formula; case; method; remark; result
amorphous oxide with a metal composition of In:Ga:Zn = 1:3:2; "Zn atom (neighbours O at 1.90, 1.94, 2.02 and 2.15 Å; nearest metal Zn at 2.78 Å; 1.58 Å from the defect) at an O vacancy (charge +1; the missing O was bonded to 2 Ga and 2 Zn; nearest metals Zn at 1.6 Å, Ga at 1.8 Å, Ga at 2.3 Å, Zn at 2.4 Å and Ga at 3.4 Å)"; r²SCAN; "a learned potential made the glass; this form is never the stable one in HSE06"; "site-projected s spin magnetisation (PAW sphere) 0.011 electrons; atomic p spin population (PAW sphere) 0.016 electrons; n_d↑ − n_d↓ in the atom's PAW sphere 0.015 electrons"
melt-quenched amorphous InGaZnO4 (quench rate 3 K/ps); "H atom (neighbours Zn at 1.83 Å (which has 4 O); nearest O at 2.16 and 2.39 Å) with the most spin in its sphere at interstitial H (charge 0; as H on metal; nearest metals Zn at 1.8 Å, Ga at 2.2 Å, Zn at 2.4 Å, Zn at 2.6 Å and Ga at 2.7 Å)"; HSE06 on r2SCAN geometries; "a learned potential made the glass; this form is never the stable one in HSE06"; site-projected s spin magnetisation (PAW sphere) 0.271 electrons